Calculations on a surface Ir atom (bonded to 9 Ir, and to O of the adsorbate; 1.2 Å below the adsorbate-free surface's top heavy atom; Ir-Ir 2.66 to 2.75 Å, Ir-adsorbate O 2.05 Å) beside reacted acetic acid (split into C2H3O (on Ir and O) and OH (on Ir)) on Ir(111), with a quarter layer of O in fcc hollows (2×2) (coverage 0.98 per nm²) with r²SCAN on r²SCAN+rVV10 geometries (remark: other products may be lower) yield a Bader charge of Ir (ground state) of 0.22 e and a Bader charge of Ir (with the core hole, counting its charge) of 0.04 e.